According to DFT-r2SCAN, a freestanding [110]-oriented nanowire, 0.6 nm in diameter, of HfN (Fm-3m) (8-atom Hf4N4 repeat unit) (remark: magnetic here, unlike the bulk, perhaps spuriously; another spin state competes) has a max. site magnetic moment of 0.51 μ_B, a minimum atomic magnetic moment m_min (negative when opposite to the largest moment) of -0.46 μ_B and a sum of local magnetic moments per 8-atom cell of 0.47 μ_B. According to DFT-r2SCAN, (111) cleavage through a layer of substitutional Mo on Rh sites in Rh (Fm-3m) (Γ_Mo = 4.0 nm⁻² (1 per 4 primitive 2D cells), cell charge q = 0, cleaved between atomic planes spaced by 2.19 Å) (remark: r2SCAN probably overstates the clean faces' magnetism) has a largest site magnetic moment with the two halves pulled rigidly apart by 1.4 Å of 0.42 μ_B, a largest site magnetic moment with the two halves pulled rigidly apart by 2.2 Å of 0.49 μ_B and a max. atomic magnetic moment (rigid cleavage, fully separated) of 0.45 μ_B. At the PBEsol on rescaled r²SCAN geometries level, a free-standing 1.76 nm thick (100) film of Nb3Al (Pm-3n) (13 atomic layers, both faces Al/Nb-terminated) (remark: functionals differ widely on its moments) shows a max. site magnetic moment of 0.00 μ_B. According to r²SCAN on rescaled PBEsol geometries, a free-standing 0.99 nm diameter [110] nanowire of Co (Fm-3m) (18 atoms per repeat) (remark: a lower magnetic state may have been missed) has a max. site magnetic moment of 1.98 μ_B, a minimum atomic magnetic moment m_min (negative when opposite to the largest moment) of 1.84 μ_B and a sum of local magnetic moments per 18-atom cell of 34.14 μ_B. According to PBEsol on rescaled r²SCAN geometries, a freestanding [110]-oriented nanowire, 1.19 nm in diameter, of Al2Sc (Fd-3m) (33-atom Al22Sc11 repeat unit) has a max. site magnetic moment of 0.31 μ_B, a minimum atomic magnetic moment m_min (negative when opposite to the largest moment) of 0.00 μ_B and a sum of local magnetic moments per 33-atom cell of 2.00 μ_B. At the RPBE on rescaled r²SCAN geometries level, a free-standing (10-10) slab, 1.17 nm thick, of Ru (P6_3/mmc) (10-atomic-layer film, two Ru-terminated surfaces, each with a first interlayer distance of 0.78 Å as cleaved, 8.7 H adatoms per nm² in an ordered array on the upper one) (remark: functionals differ widely on its moments) shows a max. site magnetic moment of 0.26 μ_B, a minimum atomic magnetic moment m_min (negative when opposite to the largest moment) of -0.03 μ_B and a sum of local magnetic moments per 11-atom cell of 0.25 μ_B.